Computed values

| crystal | space group | theory | remark | result |
|---|---|---|---|---|
| ScGa2AlN4 | P3m1 | PBEsol | without LO-TO splitting | highest zone-center phonon 757 cm⁻¹ |
| ordered In0.5Ga0.5As0.5P0.5 | Cc | r2SCANh | - | calculated band gap 1.42 eV |
| CaMg2H6 | P4/mmm | vdW-DF-C09 | - | formation energy -0.42 eV per atom |
| C2S | P21/m | LDA | doubtful | electron effective mass 0.47 electron masses |